r2SCAN+U+rVV10 run on CoI6Mo (P1) finished: maximum local moment m_max = 2.58 μ_B, saturation magnetization = 0.21 T, unsigned degree of spin polarisation at EF = 96 %, E(lowest non-FM order) − E(FM) = 8 meV per magnetic atom
DD-r2SCANH with spin-orbit coupling run on KTaF6 (P42/mcm) finished: calculated energy band gap = 12.47 eV
HSE06 run on Cs2KZrOF5 (I4mm) finished: calculated energy band gap = 6.70 eV
r2SCAN+U run on CdMn3O4 (Pm-3m) finished: mean atomic volume = 11.6 Å^3/atom
r2SCAN0 run on LaLuCl6 (P312) finished: calculated energy band gap = 7.50 eV
r²SCAN run on TiNb2Mo (Immm) finished: mean atomic volume = 17.1 Å^3/atom
an optimally tuned hybrid (PBE-based) run on orthorhombic GaLiS2 finished: SR exact-exchange weight from optimal tuning = 33.5 %, position variance ⟨r²⟩ − ⟨r⟩² of the tuning Wannier function = 1.91 Å²
r²SCAN run on monoclinic O3Sc2 finished: density = 4.14 g/cm3, energy above the lowest-energy combination of other phases = 67 meV per atom [measured: density = 4.163 g/cm³ (monoclinic)]
r²SCAN run on Cl6Cs2Po (Fm-3m) finished: R(58.4 nm) from TDDFT = 12.5 %, R(30.4 nm) from TDDFT = 0.29 %, TDDFT absorption depth at 58.4 nm = 10.2 nm, TDDFT absorption depth at 30.4 nm = 138.7 nm
r²SCAN run on CaIn (Pm-3m) finished: density = 4.55 g/cm3, energy above the lowest-energy combination of other phases = 7 meV per atom, cohesive energy = 2.82 eV/atom, density of states at the Fermi level = 0.43 per eV per atom
r²SCAN run on Cu2Fe5S8 (P1) finished: E_f = -0.52 eV/atom
r2SCAN+rVV10 run on MnO6Sb2Sc (P1) finished: bulk elastic modulus = 39 GPa